First-principles data

With r2SCAN on r2SCAN+rVV10 geometries, we obtain for reacted GeH4 (split into GeH (on Pt) and 3 × H (on Pt)) on pristine platinum (111) substrate (0.94 nm⁻² coverage) (remark: other products may be lower) a work function with the adsorbate of 5.13 eV.